{"formula": "gas-phase dissociation Ga(NMe2)⁺ → Ga + NMe2⁺", "xc": "ωB97M-V//ωB97X-D3(BJ)", "remark": "not checked against measurements; a ground state's spin is unsure; the ion is taken intact, though it has a lower isomer", "dissociation energy at 0 K [eV]": 4.52}
{"formula": "gas-phase dissociation TaF5(thf)⁺ (in loosely held pieces) → TaF4(thf) + F⁺", "case": "thf: tetrahydrofuran", "xc": "ωB97M-V//ωB97X-D3(BJ)", "remark": "not checked against measurements", "dissociation energy at 0 K [eV]": 13.52}